Simulation summary

Compound & Space group & System & Functional & Remark & Result \\
\hline
α-GaN & - & nearest-neighbor V_Ga–Si_Ga pair, charge 0, C1 symmetry, local vibrational mode: the 7th highest of 7, in a phonon gap & r²SCAN & the ground state's spin is unsure & KE(defect Si)/KE(mode) 0.43; fractional contribution to the mode's kinetic energy from the largest contributor of 3 nitrogen atoms 1.80 Å from the defect's silicon 0.11; proportion of the vibrational mode's kinetic energy carried by an N neighbour 1.80 Å away from the Si of the defect (2nd greatest share of 3 such neighbours) 0.08; fraction of the mode's kinetic energy on an N atom 1.80 Å from the defect's Si (3rd largest fraction among 3 such atoms) 0.04; kinetic energy fraction of the mode localized on a Ga atom near the defect 0.03; kinetic energy fraction of the mode localized on a N atom near the defect 0.03 \\
3C-SiC & F-43m & nearest-neighbor B_Si–B_Si pair, 3C polytype, charge -1, Cs symmetry, local vibrational mode: the 4th highest of 4, in a phonon gap & r²SCAN & - & higher of the kinetic energy distribution (KED) fractions for the 2 carbon atoms 1.76 Å from the defect's boron 0.34; mode KE fraction on one C at 1.76 Å from defect B (lower of 2 values) 0.28; fractional contribution to the mode's kinetic energy from the defect boron atom whose nearest carbon neighbour is further away 0.16 \\